{"formula": "Cs2(SeH)I", "sg": "P21/m", "xc": "r2SCAN+rVV10", "CBM effective mass [m0]": 0.45}
{"formula": "HfGeTe₄", "sg": "#36", "xc": "r2SCAN+rVV10", "CBM effective mass [m0]": 0.41}
{"formula": "Cs₂CaYbBi₂", "sg": "#115", "xc": "r2SCAN+rVV10", "CBM effective mass [m0]": 0.33}
{"formula": "Cu₃VO₆", "sg": "#36", "xc": "r2SCAN", "CBM effective mass [m0]": 3.50}
{"formula": "Tl₂AgBr₃Cl", "sg": "#38", "xc": "r2SCAN+rVV10", "CBM effective mass [m0]": 1.90}
{"formula": "Cs₂Sn₂Ge₂O₇", "sg": "#164", "xc": "r2SCAN", "CBM effective mass [m0]": 0.66}
{"formula": "Cs₃CoI₅", "sg": "#62", "xc": "r2SCAN+U+rVV10", "CBM effective mass [m0]": 43.00}
{"formula": "Mn₄In₄Se₅S₅", "sg": "#8", "xc": "r2SCAN+rVV10", "CBM effective mass [m0]": 0.19}
{"formula": "Na₂HfS₃", "sg": "#12", "xc": "r2SCAN", "CBM effective mass [m0]": 0.77}
{"formula": "Co₂NpBr₈", "sg": "#12", "xc": "r2SCAN+U+rVV10", "CBM effective mass [m0]": 19.00}
{"formula": "Hf₂(AsO₄)₂(SO₄)", "sg": "#9", "xc": "r2SCAN", "CBM effective mass [m0]": 1.50}
{"formula": "Sn(SeO₃)₂", "sg": "#14", "xc": "r2SCAN", "CBM effective mass [m0]": 0.98}
{"formula": "RbCuMgCl₆", "sg": "#5", "xc": "r2SCAN+rVV10", "CBM effective mass [m0]": 3.50}
{"formula": "TlAgF2", "sg": "Amm2", "xc": "r2SCAN", "CBM effective mass [m0]": 0.45}
{"formula": "NaAg₅Cl₆", "sg": "#12", "xc": "r2SCAN", "CBM effective mass [m0]": 0.32}
{"formula": "RbNaPbCl₆", "sg": "#149", "xc": "r2SCAN+rVV10", "CBM effective mass [m0]": 1.60}
{"formula": "BaLuCo₄O₇", "sg": "#33", "xc": "r2SCAN+U", "CBM effective mass [m0]": 21.00}
{"formula": "KCu₃P₃O₈F₆", "sg": "#15", "xc": "r2SCAN", "CBM effective mass [m0]": 38.00}
{"formula": "NaVCl₄", "sg": "#15", "xc": "r2SCAN+U+rVV10", "CBM effective mass [m0]": 5.80}
{"formula": "Ta₂Ir₂InSb", "sg": "#122", "xc": "r2SCAN", "CBM effective mass [m0]": 0.39}
{"formula": "C₁₀H₇F₃N₂O₂S", "sg": "#2", "xc": "r2SCAN+rVV10", "CBM effective mass [m0]": 17.00}
{"formula": "Bi₂Cu₂ZrO₄Se₂", "sg": "#139", "xc": "r2SCAN", "CBM effective mass [m0]": 0.23}
{"formula": "MgGe₂Br₆", "sg": "#12", "xc": "r2SCAN+rVV10", "CBM effective mass [m0]": 0.52}
{"formula": "SrCaZnAsP", "sg": "#36", "xc": "r2SCAN", "CBM effective mass [m0]": 0.36}